Calculated properties

With r²SCAN+rVV10, we obtain for a free-standing (111) film of 5 cation layers cut from polar orthorhombic (Pca21) HfO2 (polar axis c, at -1.5% biaxial strain, bare) (remark: not checked against measurements; the k-mesh can miss a band edge) an ionisation energy of the positively polarised face of 4.96 eV, an IE of the P⁻ face of 7.42 eV, an EA (positive polar face) of 2.12 eV, an EA (negative polar face) of 4.57 eV and a calculated bandgap (counting any surface states) of 2.8 eV.
Calculations on a freestanding (101)-oriented ZrO$_2$ thin film 8 cation layers thick, cut from the ferroelectric orthorhombic Pca2_1 phase (polar axis along c, 1×2 cell, OH⁻ added to the positive face and H⁺ to the negative face, 1 of each per 74 Å² cell) with one-shot HSE06 on r²SCAN+rVV10 orbitals and geometries (remark: this method missed its lab check; sensitive to the arrangement of H; the k-mesh can miss a band edge) yield a bulk-referenced IP on the positive side of the polarization of 6.84 eV and an ionisation potential from the bulk valence band maximum at the negatively polarised face of 7.67 eV.
With one-shot HSE06 on r²SCAN+rVV10 orbitals and geometries, we obtain for a free-standing (111) film of 2 cation layers cut from polar orthorhombic (Pca21) Hf0.5Zr0.5O2 (polar axis c, Hf and Zr in alternate planes, with 4 H2O taken up on each face per 45 Å² cell) (remark: this method missed its lab check; some molecules are loosely bound and turn easily; sensitive to the arrangement of H; the k-mesh can miss a band edge) a bulk-referenced IP on the positive side of the polarization of 6.47 eV and an ionisation potential from the bulk valence band maximum at the negatively polarised face of 6.78 eV.